Computed values

- gaseous Hf(NMe2)3(O2CH)⁻, doublet, anion of: tris(dimethylamido)(formato)hafnium: ωB97X-D3(BJ) (remark: the ion is at best metastable) highest Hirshfeld spin population on one dimethylamido ligand 0.01, Hirshfeld spin population on the formato ligand 0.91